Simulation summary

r2SCAN predicts that a Ga atom (with a share of the trapped electrons; neighbours O at 1.82, 1.89 and 2.00 Å; nearest metal Zn at 2.39 Å; 3.39 Å from the defect) at interstitial H (charge -1; as a hydroxyl; nearest metals Ga at 2.4 Å, Zn at 2.5 Å, Zn at 2.5 Å, Zn at 2.6 Å and Zn at 3.0 Å) in amorphous oxide of Ga and Zn in the atomic ratio 1:5 (remark: a learned potential made the glass; it may ionize in a larger cell; metals trap two of the electrons, and in HSE06 such forms are almost never as stable as charge +1; includes a lasting rearrangement of the glass) has a gain of s electrons in the atom's sphere (relative to the same atom without the defect) of 0.11.
r2SCAN gives an In atom (with a share of the trapped electrons; neighbours O at 2.11, 2.13, 2.14, 2.22 and 2.39 Å; nearest metal In at 2.99 Å; 2.27 Å from the defect) at an O vacancy (charge 0; the missing O was bonded to 3 In and 1 Zn; nearest metals In at 1.9 Å, In at 2.2 Å, Zn at 2.3 Å, In at 2.3 Å and Zn at 3.2 Å) in amorphous mixed oxide of indium, gallium and zinc in the atomic proportions 4:2:3 (remark: a learned potential made the glass; it may ionize in a larger cell) a gain of s electrons in the atom's sphere (relative to the same atom without the defect) of 0.06.
r2SCAN predicts that an In atom (with a share of the trapped electrons; neighbours O at 2.15, 2.19, 2.27 and 2.31 Å; nearest metal In at 2.78 Å; 1.77 Å from the defect) at an O vacancy holding one H (charge -1; as H on metal; the missing O was bonded to 3 In; nearest metals In at 1.8 Å, In at 2.0 Å, In at 2.5 Å, Zn at 2.6 Å and In at 3.6 Å) in amorphous mixed oxide of indium, gallium and zinc in the atomic proportions 3:1:1 (remark: a learned potential made the glass; metals trap two of the electrons, and in HSE06 such forms are almost never as stable as charge +1) has a gain of s electrons in the atom's sphere (relative to the same atom without the defect) of 0.12.
r2SCAN predicts that an In atom (with a share of the trapped electrons; neighbours O at 2.16, 2.23, 2.27, 2.31 and 2.44 Å; nearest metal Zn at 2.71 Å; 1.89 Å from the defect) at an O vacancy (charge 0; the missing O was bonded to 2 In and 1 Zn; nearest metals Zn at 1.7 Å, In at 1.9 Å, In at 2.1 Å, In at 3.3 Å and Zn at 3.5 Å) in amorphous In-Ga-Zn oxide (In:Ga:Zn = 2:1:3) (remark: a learned potential made the glass; it may ionize in a larger cell) has a gain of s electrons in the atom's sphere (relative to the same atom without the defect) of 0.10.
r2SCAN predicts that a Zn atom (with a share of the trapped electrons; neighbours O at 1.95, 1.97 and 2.02 Å; nearest metal Ga at 2.54 Å; 1.49 Å from the defect) at an O vacancy (charge 0; the missing O was bonded to 1 In, 1 Ga and 2 Zn; nearest metals Ga at 1.5 Å, Zn at 1.5 Å, In at 2.2 Å, Zn at 2.5 Å and Zn at 3.6 Å) in amorphous InGaZnO4 (cooled at 3 K/ps) (remark: a learned potential made the glass) has a gain of s electrons in the atom's sphere (relative to the same atom without the defect) of 0.05.
r2SCAN gives a Zn atom (with a share of the trapped electrons; neighbours O at 2.00, 2.00 and 2.02 Å; nearest metal In at 2.85 Å; 1.43 Å from the defect) at an O vacancy (charge 0; the missing O was bonded to 2 In, 1 Ga and 1 Zn; nearest metals Zn at 1.4 Å, In at 2.3 Å, In at 2.4 Å, Ga at 2.4 Å and Zn at 3.5 Å) in amorphous In-Ga-Zn oxide (In:Ga:Zn = 2:1:1) (remark: a learned potential made the glass; it may ionize in a larger cell) a gain of s electrons in the atom's sphere (relative to the same atom without the defect) of 0.10.
r2SCAN predicts that an In atom (with a share of the trapped electrons; neighbours O at 2.23, 2.23, 2.24 and 2.38 Å; nearest metal In at 2.81 Å; 4.25 Å from the defect) at interstitial H (charge -1; as a hydroxyl; nearest metals Zn at 2.3 Å, Ga at 2.5 Å, In at 2.7 Å, In at 2.7 Å and In at 2.7 Å) in amorphous mixed oxide of indium, gallium and zinc in the atomic proportions 3:2:1 (remark: a learned potential made the glass; it may ionize in a larger cell; metals trap two of the electrons, and in HSE06 such forms are almost never as stable as charge +1; includes a lasting rearrangement of the glass) has a gain of s electrons in the atom's sphere (relative to the same atom without the defect) of 0.16.
r2SCAN predicts that a Zn atom (with a share of the trapped electrons; neighbours O at 1.97, 2.02 and 2.14 Å; nearest metal Zn at 2.55 Å; 1.67 Å from the defect) at an O vacancy (charge 0; the missing O was bonded to 4 Zn; nearest metals Zn at 1.7 Å, Zn at 1.9 Å, Zn at 1.9 Å, Zn at 3.0 Å and In at 3.4 Å) in amorphous In-Ga-Zn oxide (In:Ga:Zn = 1:1:4) (remark: a learned potential made the glass) has a gain of s electrons in the atom's sphere (relative to the same atom without the defect) of 0.04.
r2SCAN gives a Ga atom (with a share of the trapped electrons; neighbours O at 1.86, 1.92 and 1.96 Å; nearest metal Zn at 2.57 Å; 1.54 Å from the defect) at an O vacancy (charge 0; the missing O was bonded to 1 Ga and 2 Zn; nearest metals Ga at 1.5 Å, Zn at 1.6 Å, Zn at 2.0 Å, Zn at 3.5 Å and Zn at 3.6 Å) in amorphous mixed oxide of indium, gallium and zinc in the atomic proportions 1:1:2 (remark: a learned potential made the glass) a gain of s electrons in the atom's sphere (relative to the same atom without the defect) of 0.09.
r2SCAN predicts that an In atom (with a share of the trapped electrons; neighbours O at 2.11, 2.14 and 2.15 Å; nearest metal Zn at 2.52 Å; 3.75 Å from the defect) at interstitial H (charge -1; as a hydroxyl; nearest metals Ga at 2.7 Å, Zn at 2.7 Å, In at 2.9 Å, In at 2.9 Å and In at 3.1 Å) in amorphous mixed oxide of indium, gallium and zinc in the atomic proportions 2:2:1 (remark: a learned potential made the glass; metals trap two of the electrons, and in HSE06 such forms are almost never as stable as charge +1) has a gain of s electrons in the atom's sphere (relative to the same atom without the defect) of 0.20.
r2SCAN predicts that a Ga atom (with a share of the trapped electrons; neighbours O at 1.86, 1.95 and 1.96 Å; H at 1.90 Å; nearest metal Ga at 2.48 Å; 1.52 Å from the defect) at an O vacancy holding one H (charge -1; as H on metal; the missing O was bonded to 3 Ga; nearest metals Ga at 1.5 Å, Ga at 1.7 Å, Ga at 2.1 Å, Ga at 3.2 Å and Ga at 3.4 Å) in amorphous Ga-Zn oxide (Ga:Zn = 5:1) (remark: a learned potential made the glass; metals trap two of the electrons, and in HSE06 such forms are almost never as stable as charge +1) has a gain of s electrons in the atom's sphere (relative to the same atom without the defect) of 0.06.
r2SCAN gives an In atom (with a share of the trapped electrons; neighbours O at 2.12, 2.17, 2.17, 2.33 and 2.47 Å; nearest metal In at 3.16 Å; 2.07 Å from the defect) at an O vacancy (charge 0; the missing O was bonded to 3 In and 1 Zn; nearest metals In at 1.7 Å, In at 2.1 Å, Zn at 2.3 Å, In at 2.4 Å and Zn at 3.3 Å) in amorphous In-Ga-Zn oxide (In:Ga:Zn = 4:1:1) (remark: a learned potential made the glass; it may ionize in a larger cell) a gain of s electrons in the atom's sphere (relative to the same atom without the defect) of 0.05.
r2SCAN gives an In atom (with a share of the trapped electrons; neighbours O at 2.08, 2.15, 2.26 and 2.31 Å; nearest metal In at 2.87 Å; 2.76 Å from the defect) at interstitial H (charge -1; as a hydroxyl; nearest metals Zn at 2.5 Å, Zn at 2.6 Å, Zn at 2.7 Å, In at 2.8 Å and Zn at 3.0 Å) in amorphous In-Zn oxide (In:Zn = 1:1) (remark: a learned potential made the glass; it may ionize in a larger cell; metals trap two of the electrons, and in HSE06 such forms are almost never as stable as charge +1; includes a lasting rearrangement of the glass) a gain of s electrons in the atom's sphere (relative to the same atom without the defect) of 0.13.
r2SCAN predicts that a Ga atom (with a share of the trapped electrons; neighbours O at 1.83, 1.90 and 1.91 Å; nearest metal Ga at 2.46 Å; 1.74 Å from the defect) at an O vacancy holding one H (charge -1; as H on metal; the missing O was bonded to 2 Ga and 1 Zn; nearest metals Ga at 1.6 Å, Ga at 1.7 Å, Zn at 2.1 Å, Zn at 2.6 Å and Zn at 3.5 Å) in amorphous Ga-Zn oxide (Ga:Zn = 1:2) (remark: a learned potential made the glass; metals trap two of the electrons, and in HSE06 such forms are almost never as stable as charge +1) has a gain of s electrons in the atom's sphere (relative to the same atom without the defect) of 0.07.
r2SCAN predicts that an In atom (with a share of the trapped electrons; neighbours O at 2.10, 2.16, 2.25 and 2.43 Å; nearest metal In at 2.86 Å; 1.75 Å from the defect) at an O vacancy (charge 0; the missing O was bonded to 3 In; nearest metals In at 1.8 Å, In at 1.8 Å, In at 2.5 Å, In at 3.4 Å and In at 3.7 Å) in amorphous In2O3 (a-In2O3) (remark: a learned potential made the glass) has a gain of s electrons in the atom's sphere (relative to the same atom without the defect) of 0.11.
r2SCAN predicts that a Ga atom (with a share of the trapped electrons; neighbours O at 1.88, 1.90 and 1.94 Å; nearest metal Ga at 2.41 Å; 4.46 Å from the defect) at interstitial H (charge -1; as a hydroxyl; nearest metals Ga at 2.4 Å, Ga at 2.5 Å, Zn at 2.5 Å, Ga at 2.7 Å and Ga at 2.9 Å) in amorphous Ga-Zn oxide (Ga:Zn = 1:1) (remark: a learned potential made the glass; metals trap two of the electrons, and in HSE06 such forms are almost never as stable as charge +1; includes a lasting rearrangement of the glass) has a gain of s electrons in the atom's sphere (relative to the same atom without the defect) of 0.10.
r2SCAN predicts that an In atom (with a share of the trapped electrons; neighbours O at 2.07, 2.15, 2.41 and 2.58 Å; nearest metal Ga at 2.64 Å; 1.35 Å from the defect) at an O vacancy (charge 0; the missing O was bonded to 3 In and 1 Ga; nearest metals In at 1.3 Å, Ga at 2.0 Å, In at 2.4 Å, In at 2.5 Å and Zn at 3.1 Å) in amorphous mixed oxide of indium, gallium and zinc in the atomic proportions 1:2:1 (remark: a learned potential made the glass) has a gain of s electrons in the atom's sphere (relative to the same atom without the defect) of 0.18.
r2SCAN predicts that an In atom (with a share of the trapped electrons; neighbours O at 2.19, 2.30, 2.31, 2.38 and 2.53 Å; nearest metal In at 3.03 Å; 1.86 Å from the defect) at an O vacancy (charge 0; the missing O was bonded to 4 In; nearest metals In at 1.9 Å, In at 2.1 Å, In at 2.2 Å, In at 2.6 Å and In at 3.6 Å) in amorphous In-Ga oxide (In:Ga = 2:1) (remark: a learned potential made the glass; it may ionize in a larger cell) has a gain of s electrons in the atom's sphere (relative to the same atom without the defect) of 0.16.
r2SCAN gives an In atom (with a share of the trapped electrons; neighbours O at 2.15, 2.18 and 2.36 Å; H at 1.99 Å; nearest metal Zn at 2.87 Å; 1.85 Å from the defect) at an O vacancy holding one H (charge -1; as H on metal; the missing O was bonded to 3 In and 1 Zn; nearest metals In at 1.8 Å, In at 2.0 Å, Zn at 2.1 Å, In at 3.2 Å and In at 3.4 Å) in amorphous oxide of In and Zn in the atomic ratio 2:1 (remark: a learned potential made the glass; it may ionize in a larger cell; metals trap two of the electrons, and in HSE06 such forms are almost never as stable as charge +1; includes a lasting rearrangement of the glass) a gain of s electrons in the atom's sphere (relative to the same atom without the defect) of 0.15.
r2SCAN predicts that a Zn atom (with a share of the trapped electrons; neighbours O at 1.96, 2.05 and 2.07 Å; nearest metal In at 2.67 Å; 2.99 Å from the defect) at interstitial H (charge -1; as a hydroxyl; nearest metals Ga at 2.4 Å, Zn at 2.6 Å, In at 2.9 Å, Zn at 3.0 Å and Zn at 3.0 Å) in amorphous mixed oxide of indium, gallium and zinc in the atomic proportions 1:3:2 (remark: a learned potential made the glass; metals trap two of the electrons, and in HSE06 such forms are almost never as stable as charge +1; includes a lasting rearrangement of the glass) has a gain of s electrons in the atom's sphere (relative to the same atom without the defect) of 0.05.
r2SCAN predicts that a Zn atom (with a share of the trapped electrons; neighbours O at 1.96, 2.02 and 2.13 Å; nearest metal Zn at 2.54 Å; 1.44 Å from the defect) at an O vacancy (charge 0; the missing O was bonded to 1 In and 3 Zn; nearest metals Zn at 1.4 Å, Zn at 1.8 Å, In at 2.0 Å, Zn at 2.5 Å and Zn at 3.1 Å) in amorphous oxide of In and Zn in the atomic ratio 1:3 (remark: a learned potential made the glass; the structure isn't a minimum in HSE06) has a gain of s electrons in the atom's sphere (relative to the same atom without the defect) of 0.04.
r2SCAN gives a Ga atom (with a share of the trapped electrons; neighbours O at 1.92, 2.04 and 2.27 Å; nearest metal Ga at 2.49 Å; 4.92 Å from the defect) at interstitial H (charge -1; as a hydroxyl; nearest metals Ga at 2.3 Å, Ga at 2.5 Å, Ga at 2.6 Å, Ga at 2.9 Å and Ga at 3.2 Å) in amorphous Ga2O3 (a-Ga2O3) (remark: a learned potential made the glass; metals trap two of the electrons, and in HSE06 such forms are almost never as stable as charge +1; includes a lasting rearrangement of the glass) a gain of s electrons in the atom's sphere (relative to the same atom without the defect) of 0.28.
r2SCAN predicts that a Ga atom (with a share of the trapped electrons; neighbours O at 1.88, 1.88 and 1.94 Å; nearest metal In at 2.84 Å; 1.5 Å from the defect) at an O vacancy (charge 0; the missing O was bonded to 2 In and 1 Ga; nearest metals Ga at 1.5 Å, In at 1.8 Å, In at 2.5 Å, Ga at 3.4 Å and Zn at 3.5 Å) in amorphous mixed oxide of indium, gallium and zinc in the atomic proportions 3:1:2 (remark: a learned potential made the glass) has a gain of s electrons in the atom's sphere (relative to the same atom without the defect) of 0.08.
r2SCAN predicts that an In atom (with a share of the trapped electrons; neighbours O at 2.16, 2.19 and 2.25 Å; nearest metal In at 3.01 Å; 1.9 Å from the defect) at an O vacancy (charge 0; the missing O was bonded to 3 In; nearest metals In at 1.9 Å, In at 2.5 Å, In at 2.5 Å, In at 3.1 Å and In at 3.3 Å) in amorphous In-Zn oxide (In:Zn = 5:1) (remark: a learned potential made the glass; it may ionize in a larger cell) has a gain of s electrons in the atom's sphere (relative to the same atom without the defect) of 0.22.
r2SCAN predicts that an In atom (with a share of the trapped electrons; neighbours O at 2.11, 2.14, 2.15, 2.31 and 2.51 Å; nearest metal In at 2.92 Å; 2.91 Å from the defect) at interstitial H (charge -1; as a hydroxyl; nearest metals Ga at 2.4 Å, Zn at 2.6 Å, In at 2.8 Å, In at 2.9 Å and Ga at 3.2 Å) in amorphous mixed oxide of indium, gallium and zinc in the atomic proportions 1:4:1 (remark: a learned potential made the glass; metals trap two of the electrons, and in HSE06 such forms are almost never as stable as charge +1) has a gain of s electrons in the atom's sphere (relative to the same atom without the defect) of 0.06.
r2SCAN gives an In atom (with a share of the trapped electrons; neighbours O at 2.19, 2.22, 2.26 and 2.26 Å; nearest metal Zn at 2.78 Å; 1.53 Å from the defect) at an O vacancy (charge 0; the missing O was bonded to 3 In and 2 Zn; nearest metals In at 1.5 Å, Zn at 2.2 Å, Zn at 2.3 Å, In at 2.6 Å and In at 2.6 Å) in amorphous oxide of In and Zn in the atomic ratio 1:5 (remark: a learned potential made the glass) a gain of s electrons in the atom's sphere (relative to the same atom without the defect) of 0.16.